Computed values

We ran HSE06 on SrEuAuBi (#216) and found that its calculated minimum direct band gap is 0.62 eV.
We ran r²SCAN+rVV10 on PdAuTe4 (#10) and found that its calculated E_g (with SOC) is 0.00 eV.
We ran r²SCAN+U on NiGeO3 (Pmma) and found that its hull distance is 118 meV per atom and its ρ is 5.39 g/cm³.
When Sr2CrZrO6 (#87) is calculated with r²SCAN+U, the ∂E_g/∂p is 2.5 meV/GPa, the calculated hydrostatic deformation potential of the gap (dE_g/dlnV) is -0.44 eV, the calculated V(∂E_g^dir/∂V) is -0.44 eV, the fractional change in magnetic moment per fractional change in volume is 0.44 and the bulk modulus is 173 GPa.
We ran r2SCAN on BaAg2Al2 (#129) and found that its unscreened plasma frequency is 4.31 eV, its Fermi velocity v_F (rms) is 5.34 ×10⁵ m/s, its ρ·λ is 15.5 ×10⁻¹⁶ Ω m², its minimum plasma frequency is 3.62 eV, its largest intraband plasma frequency is 4.62 eV and its ρ_0λ along the best axis is 12.5 ×10⁻¹⁶ Ω m².
When CeGdAl2O6 (#44) is calculated with r²SCAN+U shifted to the HSE06 gap, the direct absorption onset at α = 1 μm⁻¹ is 3.69 eV, the calculated onset–gap separation (E_onset − E_gap) is 0.36 eV, the direct absorption onset at α = 10 μm⁻¹ is 6.50 eV, the linear absorption coefficient (direct transitions, 589 nm) is 0.00 per μm and the ideal solar cell efficiency for a 0.5 μm thick absorber with direct absorption only is 0.4 %.
When SrPd4Bi12 (#204) is calculated with r²SCAN+rVV10, the unscreened plasma energy of the conduction electrons is 3.67 eV, the energy of the lowest plasmon mode is 12.78 eV, the plasmonic quality factor −ε_1/ε_2 at 633 nm is 0.47, the percentage of solar radiation absorbed by an opaque slab is 34 %, the T_vis of a 10 nm film is 22 % and the average interband contribution to Im(ε) in the 800–2500 nm range is 50.
We ran r²SCAN+rVV10 on C4H5N3I2 (#2) and found that its K/μ is 2.09, its P-wave velocity V_P is 2.58 km/s, its v_t is 1.40 km/s, its average speed of sound is 1.56 km/s, its Debye temperature T_D is 193 K and its amorphous limit of the lattice thermal conductivity is 0.52 W/mK.
We ran r²SCAN+U on MgGaVO4 (#76) and found that its 2p orbital population per O atom (occupied states) is 5.1 and its occupied O 2p band center relative to the valence band maximum is -3.99 eV.
We ran r²SCAN+rVV10 on Y6CTe5 (#12) and found that its formation energy per atom is -1.44 eV/atom.
When C4H10O2SSn (#62) is calculated with r²SCAN + SOC, the spin-splitting energy ΔE (VB) is 0.00 meV, the valence-band spin-splitting strength α_v is 0.00 eV Å, the SOC-induced conduction-band spin splitting is 0.00 meV and the coefficient α of the linear-in-k spin splitting in the conduction band is 0.00 eV Å.
We ran r²SCAN+rVV10 on C18H14FNO3S (#2) and found that its density of states effective mass for electrons is 5.6 m₀, its effective density of states in the conduction band at 300 K is 3.3e+20 cm⁻³, its energy separation between the two lowest conduction bands is 0.26 eV, its valence-band hole effective mass is 17 m₀, its hole DOS mass m_dh is 8.0 m₀ and its valence band effective density of states N_v at 300 K is 5.7e+20 cm⁻³.
We ran r2SCAN on ScMgPd2Al2 (#164) and found that its unscreened plasma energy of the conduction electrons is 5.84 eV, its energy of the lowest plasmon mode is 14.08 eV, its plasmonic quality factor −ε_1/ε_2 at 633 nm is 0.88, its percentage of solar radiation absorbed by an opaque slab is 35 %, its T_vis of a 10 nm film is 42 % and its width of the hyperbolic region is 0.00 eV.
When Ba3CaTe2O9 (#164) is calculated with r2SCAN, the 2p orbital population per O atom (occupied states) is 5.1 and the O 2p-band center vs. E_F (occupied states) is -4.38 eV.
We ran r2SCAN on Sr2Pt3GeSi4 (#115) and found that its average partial charge on strontium by Bader partitioning is 1.39 e, its average partial charge on platinum by Bader partitioning is -1.62 e, its average partial charge on germanium by Bader partitioning is -0.25 e and its average partial charge on silicon by Bader partitioning is 0.59 e.
When HfMnCo2 (#225) is calculated with r2SCAN, the unscreened plasma energy of the conduction electrons is 4.40 eV, the energy of the lowest plasmon mode is 9.70 eV, the percentage of solar radiation absorbed by an opaque slab is 49 %, the T_vis of a 10 nm film is 21 % and the average interband contribution to Im(ε) in the 800–2500 nm range is 12.
When TiFeNi2 (#123) is calculated with r2SCAN, the unscreened plasma frequency is 3.74 eV, the Fermi velocity v_F (rms) is 3.97 ×10⁵ m/s, the ρ·λ is 16.9 ×10⁻¹⁶ Ω m², the minimum plasma frequency is 3.66 eV, the largest intraband plasma frequency is 3.89 eV and the ρ_0λ along the best axis is 16.0 ×10⁻¹⁶ Ω m².
We ran r²SCAN+rVV10 on Sb-121 Mossbauer data on Ba2AlSbAs (#11) and found that its antimony isomer shift referenced to InSb is 0.64 mm/s, its nuclear quadrupole coupling constant of antimony is -6.16 mm/s, its EFG tensor eigenvalue V_zz for Sb is 14.0 ×10²¹ V/m² and its electric field gradient asymmetry η at the antimony nucleus is 0.50.
When Ba4FePu3O12 (#2) is calculated with r²SCAN+U, the nearest-neighbour bond length d(Fe–O) is 2.06 angstrom, the nearest-neighbour bond length d(Pu–O) is 2.12 angstrom and the nearest-neighbour bond length d(Ba–O) is 2.79 angstrom.
When Pb2TeI2 (#164) is calculated with r²SCAN+rVV10, the energy separation between the two highest valence bands is 0.59 eV.
When Lu2(CN2)3 (R-3c) is calculated with r2SCAN, the effective hole mass parallel to the ab plane is 4.1 m₀ and the c-axis hole mass m_h,c is 1.1 m₀.
We ran r2SCAN on TaCrMnGa (#216) and found that its reflectivity (450 nm) is 56 %, its reflectivity (550 nm) is 55 %, its reflectivity (633 nm) is 51 % and its reflectivity (650 nm) is 51 %.
We ran r2SCAN on AgTeOF3 (#86) and found that its compression modulus is 41 GPa.
When AuIr(SO4)2 (#12) is calculated with HSE06, the calculated minimum direct band gap is 3.22 eV, the calculated E_g (with SOC) is 3.19 eV and the calculated lowest direct bandgap including spin-orbit interaction is 3.19 eV.
We ran r²SCAN+rVV10 on Y6SbTe3S2 (#12) and found that its absorption cross section per unit volume of a small sphere in water from 400 to 700 nm is 21 μm²/μm³ and its absorption cross section per unit volume of a small sphere in water from 700 to 1350 nm is 11 μm²/μm³.
When Ag2Se2O7 (P21/c) is calculated with r2SCAN, the mean Bader atomic volume of silver is 19.4 Å3, the mean Bader atomic volume of selenium is 8.7 Å3 and the mean Bader atomic volume of oxygen is 15.7 Å3.
We ran r2SCAN on Ti3Ta2Co2 (#12) and found that its saturation magnetic polarisation J_s is 0.060 T and its Fermi-level spin polarization is -2 %.
When AgAuF3 (#14) is calculated with r²SCAN + SOC, the r²SCAN bandgap including SOC is 0.97 eV.
We ran r2SCAN on ScHfPd2Al4 (#38) and found that its compression modulus is 129 GPa.
When Rb4CdSi2O7 (P-1) is calculated with r2SCAN, the electron band mass is 0.56 m₀.
When Sr2ZnGa (#225) is calculated with r2SCAN, the absorption cross section per unit volume of a small sphere in water from 400 to 700 nm is 28 μm²/μm³ and the absorption cross section per unit volume of a small sphere in water from 700 to 1350 nm is 7.2 μm²/μm³.
When CaYNi (#12) is calculated with r2SCAN, the formation energy per atom is -0.16 eV/atom.